C-type Y2O3, Sb substitutional on Y (SbY), at the 8a Wyckoff position with 6 O nearest neighbours, average distance 2.28 Å by r2SCAN meta-GGA => Sb–O nearest-neighbour bond length for charge +2 2.03 Å, Sb displacement from the ideal lattice site, charge state +2 0.00 Å
ZrO2 (P4_2/nmc), Sb substitutional on Zr (SbZr) by DD-RSH-CAM => Sb–O nearest-neighbour bond length for charge +1 1.92 Å, Sb displacement from the ideal lattice site, charge state +1 0.29 Å, Sb–O nearest-neighbour bond length for charge -1 2.21 Å, Sb displacement from the ideal lattice site, charge state -1 0.03 Å